Computed values

r2SCAN+rVV10 predicts that a ferroelectric Pca2_1 Hf0.5Zr0.5O2(001) film sandwiched between W(110) electrodes under short-circuit conditions (8 cation planes thick, ordered alloy, bcc W strained to fit the film, single domain, polarization counted from cubic fluorite, with Ge in place of all the outermost cations at its top interface, polarized away from the top interface, planes counted from the interface that the polarization points away from) (remark: not checked against measurements; an interface reacted) has a Bader charge averaged over the cations in cation plane 1 of 1.57 e, a Bader charge averaged over the cations in cation plane 2 of 2.68 e, a Bader charge averaged over the cations in cation plane 3 of 2.67 e, a Bader charge averaged over the cations in cation plane 4 of 2.67 e, a Bader charge averaged over the cations in cation plane 5 of 2.67 e and a Bader charge averaged over the cations in cation plane 6 of 2.67 e.
r2SCAN+rVV10 predicts that an MFM capacitor at 0 V (ferroelectric: Pca21 Hf0.5Zr0.5O2 (111), both electrodes: Ir (111)) (6 cation planes thick, ordered alloy, fcc Ir strained to fit the film, abrupt single-domain model, polarization counted from cubic fluorite, with 1/2 O removed and 1/2 N added for each outermost cation at its top interface, polarized away from the top interface, planes counted from the interface that the polarization points away from) (remark: not checked against measurements) has a Bader charge averaged over the cations in cation plane 1 of 2.57 e, a Bader charge averaged over the cations in cation plane 2 of 2.67 e, a Bader charge averaged over the cations in cation plane 3 of 2.67 e, a Bader charge averaged over the cations in cation plane 4 of 2.67 e, a Bader charge averaged over the cations in cation plane 5 of 2.67 e and a Bader charge averaged over the cations in cation plane 6 of 2.55 e.
r2SCAN+rVV10 predicts that an MFM capacitor at V = 0 (film: Pca21 Hf0.5Zr0.5O2 (001), both electrodes: TiN (111) with Ti termination) (8 cation planes thick, ordered alloy, rock-salt TiN strained to fit the film, single domain, polarization counted from cubic fluorite, with Ga in place of all the outermost cations and 1/2 O removed for each outermost cation at its top interface, polarized toward the top interface, planes counted from the interface that the polarization points away from) (remark: not checked against measurements; an interface reacted) has a Bader charge averaged over the cations in cation plane 1 of 2.23 e, a Bader charge averaged over the cations in cation plane 2 of 2.67 e, a Bader charge averaged over the cations in cation plane 3 of 2.67 e, a Bader charge averaged over the cations in cation plane 4 of 2.67 e, a Bader charge averaged over the cations in cation plane 5 of 2.67 e and a Bader charge averaged over the cations in cation plane 6 of 2.67 e.